Computed values

We ran rev-vdW-DF2//r²SCAN+rVV10 on the etch step (*Si)(*SiH)SiH2 + H(g) → (*Si)SiH3 + *SiH• (H• breaking the Si-Si chain bond; once the site has reacted with 1 H2) on Si(110), with one H on each top Si atom (1.25 nm² cell) (remark: not checked against measurements) and found that its ΔE (separated reactants → product) is -1.02 eV.